DFT results

Calculations on La,Ta-codoped polar orthorhombic Hf₀.₅Zr₀.₅O₂ (Pca2₁) with 6.25% La and 6.25% Ta on the cation sites ((001) film with ε_xx = ε_yy = 0% in the film plane, one Hf₁₄Zr₁₄La₂Ta₂O₆₄ SQS supercell, homogeneous reversal, former spacer layers carrying the polarization afterwards and former polar layers acting as spacers) with LDA (remark: the same calculation in r2SCAN+rVV10 missed its lab check; real films switch at far lower fields) yield an intrinsic coercive field from the path's steepest slope (forward) of 9.9 MV/cm and an intrinsic coercive field from the path's steepest slope (backward) of 10.0 MV/cm.
With RPBE-D3(0) on r2SCAN+rVV10 geometries, we obtain for single Si atom, free-standing graphene, 21.8° tilt grain boundary of 5- and 7-rings (remark: r2SCAN+rVV10 missed the one such barrier measured; bonds of the sheet break open; a lower site may be missing; the atom probably desorbs more easily than it passes; partly strain, at r2SCAN+rVV10's lattice constant) a barrier to pass through the sheet from where it lands of 3.36 eV.
With r2SCAN molecular dynamics, we obtain for the recoil ejection of MoF from the surface of clean Mo(110) surface after addition of 3.6 F/nm² (outward-normal kick to the whole MoF group incl. shared ligands, 10 Mo-Mo and 2 F-Mo bonds to the surface, Mo 1.43 Å below the highest atom, 0.84 nm² cell, 0 K, single trajectory at 9.093 eV recoil) a magnetic moment within the MoF's atomic spheres (at 14.61 fs) of 0.00 μB, a magnetic moment within the MoF's atomic spheres (at 29.61 fs) of 1.71 μB, a magnetic moment within the MoF's atomic spheres (at 46.19 fs) of 2.79 μB, a magnetic moment within the MoF's atomic spheres (at 64.3 fs) of 3.38 μB, a magnetic moment within the MoF's atomic spheres (at 85.42 fs) of 3.73 μB and a magnetic moment within the MoF's atomic spheres (at 114.84 fs) of 3.65 μB.
With r2SCAN, we obtain for a Zn atom (bonded to 4 O; 2.93 Å from the defect) at interstitial H (charge -1; as a hydroxyl; nearest metals Zn at 2.5 Å, Ga at 2.6 Å, Ga at 2.6 Å, Zn at 2.7 Å and Zn at 2.9 Å) in a-GaZnO (Ga:Zn = 1:1) (remark: not checked against measurements; a learned potential made the glass; metals trap two of the electrons; without the cell's charged background, about 0.2 eV higher per unit of positive charge; with the core hole its sign may differ) an initial-state Zn 1s binding-energy shift (relative to its element's mean in the defect-free film) of -0.14 eV and an initial-state Zn 1s binding-energy shift (relative to the same atom without the defect) of -0.14 eV.
Calculations on an O atom (bonded to 1 Ga and 2 Zn; to 1 In, 1 Ga and 1 Zn without the defect; 3.05 Å from the defect) at an O vacancy (charge +2; the missing O was bonded to 1 In, 1 Ga and 1 Zn; nearest metals Ga at 1.9 Å, Zn at 2.1 Å, In at 3.0 Å, In at 3.1 Å and In at 3.4 Å) in a-InGaZnO (In:Ga:Zn = 1:2:1) with HSE06 on r2SCAN geometries (remark: such values missed their lab check; a learned potential made the glass; the structure isn't a minimum in HSE06; includes a lasting rearrangement of the glass) yield a quadrupole coupling C_Q of ¹⁷O of 4.39 MHz.
With LAK with a full core hole on r2SCAN geometries, we obtain for the O atom (of those within 4 Å) whose 1s level changes most at an O vacancy (charge 0) in a-InGaZnO (In:Ga:Zn = 2:3:1) (remark: such values missed their lab check; a learned potential made the glass; some sites may ionize in a larger cell; some sites include a lasting rearrangement of the glass) an onset of the O K-edge absorption (where the cross-section reaches 0.25 Mb, with 1 eV broadening, calibrated to ZnO's measured peak, mean over 32 sites) of 531.78 eV, an onset of the O K-edge absorption (where the cross-section reaches 0.25 Mb, with 1 eV broadening, calibrated to ZnO's measured peak, lowest of 32 sites) of 530.56 eV, an onset of the O K-edge absorption (where the cross-section reaches 0.25 Mb, with 1 eV broadening, calibrated to ZnO's measured peak, highest of 32 sites) of 533.30 eV, a scatter (1σ) of the onset of the O K-edge absorption (over 32 sites) of 0.63 eV, an onset of the O K-edge absorption (where the cross-section reaches 0.25 Mb, with 1 eV broadening, calibrated to ZnO's measured peak, mean over the 6 sites where it's bonded to 2 In and 1 Ga) of 531.49 eV and an onset of the O K-edge absorption (where the cross-section reaches 0.25 Mb, with 1 eV broadening, calibrated to ZnO's measured peak, mean over the 3 sites where it's bonded to 2 In, 1 Ga and 1 Zn) of 532.18 eV.
With r2SCAN molecular dynamics, we obtain for the recoil ejection of Ga from the surface of clean GaP(110) (single trajectory, Ga bonded to 3 P atoms of the slab and 0.60 Å lower than the highest atom, given 7.103 eV of kinetic energy along the outward normal, 1.25 nm² supercell, T = 0 K) a kinetic energy of the Ga along the normal (at 109.97 fs) of 1.95 eV, a kinetic energy of the Ga along the normal (at 134.38 fs) of 1.43 eV and a kinetic energy of the Ga along the normal (at 159.42 fs) of 1.04 eV.
With HSE06, we obtain for Fe on Ga's site next to Si on Ga's site in wurtzite GaN (P63mc) (charge +1, spin 5/2, about C1 symmetry, nucleus: Ga with 4 N at 1.94 to 1.96 Å, 3.2 Å from the atom with the most spin) (remark: the isotropic part lacks core polarization) an isotropic ⁶⁹Ga hyperfine coupling a of 5.95 MHz and an axial ⁶⁹Ga hyperfine coupling b (A∥ = a + 2b) of 1.02 MHz.
Calculations on a (111) superlattice of rock-salt MgO and CaO (3 and 1 cation planes in turn, stress-free, space group R-3m, pseudocubic axes a ≤ b ≤ c) with PBEsol on r2SCAN+rVV10 geometries (remark: not checked against measurements) yield a mean Born effective charge of O along a of -2.10 e, a mean Born effective charge of O along b of -2.10 e and a mean Born effective charge of O along c of -2.10 e.
With harmonic transition-state theory on r2SCAN+rVV10//rev-vdW-DF2, we obtain for the surface reaction CH₃CH(CH₃)OH* → CH₃CH(CH₃)O* + H* over Ru(0001) at a chd coverage of 1.9 per nm² (1.59 nm² cell, chd: 1,3-cyclohexadiene) (remark: the same calculation in rev-vdW-DF2 missed its lab check on clean surfaces' barriers; any barrier to entering the layer is left out; may be too fast, as any rise to the separated fragments isn't counted) a log10 of the reaction probability per collision from the gas (300 °C, if the layer doesn't block it) of 0.0.
With rev-vdW-DF2, we obtain for the reaction Cu(hfac)2* + O* → Cu(hfac)* + CF3C(O)2CHC(CF3)O* on Cu(111) (hfac: hexafluoroacetylacetonate) (remark: this method puts whole depositions too far uphill) a reaction energy (each species adsorbed separately) of -0.06 eV.
With harmonic transition-state theory on RPBE//rev-vdW-DF2, we obtain for Si₂Cl₆* dissociation to 2 SiCl₃* on the Co/Si termination of CoSi₂(110) (remark: DFT didn't follow the whole path) a log10 of the backward rate constant in s⁻¹ (300 °C, per site at unit coverages) of -4.8 and a log10 of the reaction probability per collision from the gas (300 °C) of -16.6.
Calculations on the gas-phase protonolysis Rh(hfac)(CO)₂ + CH₃OH → Rh(CH₃O)(CO)₂ + Hhfac (Hhfac: hexafluoroacetylacetone (enol), hfac: hexafluoroacetylacetonate) with ωB97X-D3(BJ) yield a Rh-O distance (reacting bond in the first reactant) of 2.05 Å, a Rh-O Mayer bond order (reacting bond in the first reactant) of 0.74, a Hirshfeld charge on the Rh in the first reactant of 0.25 e, a H-O distance (reacting bond in the second reactant) of 0.96 Å and a H-O Mayer bond order (reacting bond in the second reactant) of 0.98.
With ωB97M-V without VV10//ωB97X-D3(BJ), we obtain for gaseous WO2(OtBu)2 (name: bis(tert-butoxo)dioxotungsten) a dipole moment of 4.70 D.
Calculations on Ag on Hf's site in HfZrO4 (Pc) (polar orthorhombic phase, Hf and Zr in alternate (001) planes, charge -1, atom: O with 2 Zr at 2.06 to 2.17 Å, 1 Hf at 2.09 Å and 1 Ag at 2.58 Å, 2.6 Å from the defect) with r2SCAN ΔSCF (remark: such values missed their lab check) yield a core-level O 1s binding-energy shift (relative to the same site in the perfect crystal) of -0.80 eV, a core-level O 1s binding-energy shift (relative to the mean over O's sites in the perfect crystal) of -0.57 eV, an initial-state part of the O 1s shift (relative to the same site in the perfect crystal) of -0.71 eV and a final-state (screening) part of the O 1s shift (relative to the same site in the perfect crystal) of -0.09 eV.
Calculations on a C atom (in C4H13MoN2O; bonded to 3 H and N; one of 4 alike) of the adsorbed product of the step O-Mo(NMe2)3* + H2O → O-Mo(NMe2)2(OH)* + HNMe2 (earlier: Mo(NMe2)4 binds at O-H and loses NMe2 as HNMe2) on (101)-oriented α-cristobalite SiO₂ with a single-silanol surface concentration of 4.9 × 10¹⁴ cm⁻² (adsorbate coverage of 0.61 per nm²) with PBEsol ΔSCF on r2SCAN+rVV10 geometries (remark: its lab check passed, but had no case like this; not fully relaxed in its magnetic state; the product may have lower forms) yield a core-level C 1s binding energy (from the vacuum level of the adsorbate-free surface, calibrated to one measured line) of 290.96 eV.